First-principles data

cubic BAs (1 1 0) (space group #216), t_film = 6.8 Å by LDA (remark: doubtful: it includes the strain energy of another functional's geometry) => surface energy γ 1.82 J/m2
tetragonal NbCu2 (1 0 0) (space group #139), t_film = 6.8 Å by r2SCAN => surface energy γ 2.26 J/m2
tetragonal Zr4IrPt (1 0 1) (space group #124), t_film = 6.3 Å by HSE06 (remark: doubtful: it includes the strain energy of another functional's geometry) => surface energy γ 1.86 J/m2
rhombohedral Sc2SbS (11-20) (space group #160), t_film = 9.3 Å by HSE06 (remark: doubtful: it includes the strain energy of another functional's geometry) => surface energy γ 0.90 J/m2
Mg3HfNi4 (space group P4/mmm), (110) surface, 8.7 Å film by MACE-MPA-0 (machine-learned potential) => surface energy γ 1.25 J/m2
tetragonal PdPtGe (1 0 0) (space group #119), t_film = 4.0 Å by PBEsol => surface energy γ 1.43 J/m2
ZrCoBC (space group P4/nmm), (100) surface, 5.0 Å film by vdW-DF3-opt1 (remark: doubtful: it includes the strain energy of another functional's geometry) => surface energy γ 3.24 J/m2
tetragonal ordered HgSn0.5Si0.5As2 (1 0 0) (space group #82), t_film = 6.0 Å by MACE-MPA-0+D3(BJ) (machine-learned potential) => surface energy γ 0.54 J/m2
tetragonal NbMo (1 0 0) (space group #129), t_film = 9.0 Å by PBEsol => surface energy γ 2.78 J/m2
triclinic ordered In0.25Ga0.75P0.25Sb0.75 (0 1 0) (space group #1), t_film = 4.3 Å by PET-OMAD-S (machine-learned potential) => surface energy γ 0.42 J/m2
trigonal W2TiSiC4 (11-20) (space group #156), t_film = 8.0 Å by optB86b-vdW (remark: doubtful: it includes the strain energy of another functional's geometry) => surface energy γ 2.17 J/m2
tetragonal Mn2GaGe (1 0 0) (space group #107), t_film = 6.8 Å by PBEsol (remark: doubtful) => surface energy γ 2.11 J/m2
BaAgSn (space group P4/nmm), (100) surface, 12.2 Å film by PBEsol => surface energy γ 0.63 J/m2
tetragonal Fe2Al (0 0 1) (space group #141), t_film = 11.2 Å by GAM (remark: doubtful: it includes the strain energy of another functional's geometry) => surface energy γ 2.38 J/m2
orthorhombic ordered Rb0.5Li0.5Br (0 0 1) (space group #71), t_film = 7.7 Å by r2SCAN+rVV10 (remark: doubtful: it includes the strain energy of another functional's geometry) => surface energy γ 0.30 J/m2
orthorhombic BaZnO2 (0 1 0) (space group #33), t_film = 7.3 Å by PBEsol+D3(BJ) (remark: doubtful: it includes the strain energy of another functional's geometry) => surface energy γ 1.05 J/m2
L10 CoNi (1 1 0), t_film = 3.4 Å by PBEsol => surface energy γ 2.73 J/m2
monoclinic Ti3InN (0 1 0) (space group #12), t_film = 8.3 Å by r2SCAN+SOC (remark: doubtful: it includes the strain energy of another functional's geometry) => surface energy γ 1.74 J/m2
tetragonal V3W3N4 (1 1 0) (space group #99), t_film = 6.1 Å by PET-MAD-S 1.6 (machine-learned potential) => surface energy γ 2.10 J/m2
cubic CaLaAuZn (1 1 0) (space group #216), t_film = 10.3 Å by r2SCAN+SOC => surface energy γ 0.80 J/m2
hexagonal Sr2PdCuAs2 (11-20) (space group #187), t_film = 6.3 Å by PBEsol => surface energy γ 1.08 J/m2
rhombohedral ordered In0.25Al0.75P0.5Sb0.5 (11-20) (space group #160), t_film = 6.3 Å by HSE06 => surface energy γ 0.67 J/m2
TiPdNiGa (space group F-43m), (110) surface, 4.2 Å film by vdW-DF-cx (remark: doubtful: it includes the strain energy of another functional's geometry) => surface energy γ 1.84 J/m2
NaMnCl3 (space group R-3), (10-11) surface, 16.2 Å film by PBEsol => surface energy γ 0.25 J/m2